DFT results

transition-state theory on RPBE//r²SCAN+rVV10 predicts that the reaction OH* + MeSO3H → O3SMe* + H2O (surface group's replacement) on hydroxylated α-cristobalite SiO2(101) with 4.9 single silanols per nm² (1.63 nm² cell) (remark: not checked against measurements) has a log₁₀ of the first-order rate constant for reaction from the adsorbed state, in s⁻¹, at 300 °C of 0.4 and a log₁₀ of the first-order rate constant for reaction from the adsorbed state, in s⁻¹, at 400 °C of 2.2.